Simulation summary

Compound  Space group  Theory  Remark  Result
MnTi2SnO6  R3  CHGNet 0.3.0 (machine-learned potential)  -  Hill shear modulus 40.07 GPa; modulus of elasticity (Hill average) 107.5 GPa; second-order elastic constant C11 204.9 GPa; second-order elastic constant C12 108.1 GPa; second-order elastic constant C13 72.28 GPa; second-order elastic constant C33 138.4 GPa
monoclinic Ti2CoNiSi2  P21/m, no. 11  PBE  -  Hill shear modulus 101.6 GPa; modulus of elasticity (Hill average) 255.9 GPa
hexagonal Nb4As2O  P-6m2, no. 187  MACE-MPA-0 (machine-learned potential)  -  Hill shear modulus 25.01 GPa; modulus of elasticity (Hill average) 70.61 GPa; second-order elastic constant C11 154.8 GPa; second-order elastic constant C12 129.3 GPa; second-order elastic constant C13 114.7 GPa; second-order elastic constant C33 171.8 GPa
tetragonal ZrGeO4 (zirconium orthogermanate)  I-4m2, no. 119  PBE  -  Hill shear modulus 54.24 GPa; modulus of elasticity (Hill average) 146.7 GPa; second-order elastic constant C11 280.9 GPa; second-order elastic constant C12 91.97 GPa; second-order elastic constant C13 126.1 GPa
tetragonal Na2SbNbO6  P4/mmm, no. 123  MACE-MPA-0 (machine-learned potential)  -  Hill shear modulus 101.1 GPa; modulus of elasticity (Hill average) 251.8 GPa; second-order elastic constant C11 353.6 GPa; second-order elastic constant C12 64.11 GPa; second-order elastic constant C13 66.16 GPa; second-order elastic constant C33 383.2 GPa
orthorhombic FeCoNi2  Pmmm, no. 47  SevenNet-0 (machine-learned potential)  not the ground state  Hill shear modulus 50.97 GPa; modulus of elasticity (Hill average) 136.6 GPa; max. Γ phonon freq. (computed cell) 288.9 1/cm
Ag2SiF6  Fm-3m  PBEsol  -  Hill shear modulus 8.60 GPa; modulus of elasticity (Hill average) 24.26 GPa; second-order elastic constant C11 55.31 GPa; second-order elastic constant C12 39.42 GPa; second-order elastic constant C44 9.08 GPa
Hg4SSe3  P3m1  Stillinger-Weber (force field)  -  Hill shear modulus 20.01 GPa; modulus of elasticity (Hill average) 53.58 GPa; second-order elastic constant C11 83.81 GPa; second-order elastic constant C12 43.51 GPa; second-order elastic constant C13 39.16 GPa; second-order elastic constant C33 87.49 GPa
orthorhombic Zr3BiN  Cmcm, no. 63  PET-OMat-S (machine-learned potential)  -  Hill shear modulus 43.00 GPa; modulus of elasticity (Hill average) 114.0 GPa; polycrystalline Poisson's ratio ν (Hill average) 0.325; longitudinal wave speed cL in a polycrystal 4.414 km s⁻¹; transverse sound velocity vt of the polycrystalline aggregate 2.246 km s⁻¹; Debye temperature from elastic constants 279.1 K
FeCoPtNi  Pmmm  EAM (force field)  -  Hill shear modulus 51.76 GPa; modulus of elasticity (Hill average) 142.1 GPa
SnSi3  Fmm2  PBEsol  -  Hill shear modulus 34.83 GPa; modulus of elasticity (Hill average) 88.79 GPa
orthorhombic CdHg4SSe4  Imm2, no. 44  PET-MAD-S 1.6 (machine-learned potential)  -  Hill shear modulus 13.04 GPa; modulus of elasticity (Hill average) 35.88 GPa; polycrystalline Poisson's ratio ν (Hill average) 0.375; longitudinal wave speed cL in a polycrystal 2.999 km s⁻¹; transverse sound velocity vt of the polycrystalline aggregate 1.340 km s⁻¹; Debye temperature from elastic constants 146.7 K
orthorhombic Fe2Pt2PdNi3  Pmm2, no. 25  EAM (force field)  -  Hill shear modulus 53.42 GPa; modulus of elasticity (Hill average) 146.1 GPa
monoclinic HfNbAs4  Cm, no. 8  PET-OMat-S (machine-learned potential)  -  Hill shear modulus 53.43 GPa; modulus of elasticity (Hill average) 134.9 GPa; polycrystalline Poisson's ratio ν (Hill average) 0.262; longitudinal wave speed cL in a polycrystal 4.506 km s⁻¹; transverse sound velocity vt of the polycrystalline aggregate 2.558 km s⁻¹; Debye temperature from elastic constants 315.4 K
tetragonal LuOBiS2  P4/nmm, no. 129  MACE-MPA-0+D3(BJ) (machine-learned potential)  -  Hill shear modulus 23.13 GPa; modulus of elasticity (Hill average) 62.15 GPa; second-order elastic constant C11 137.5 GPa; second-order elastic constant C12 68.58 GPa; second-order elastic constant C13 35.59 GPa; second-order elastic constant C33 79.17 GPa
orthorhombic Ni4O5  Cmcm, no. 63  MACE-MPA-0 (machine-learned potential)  -  Hill shear modulus 75.57 GPa; modulus of elasticity (Hill average) 201.0 GPa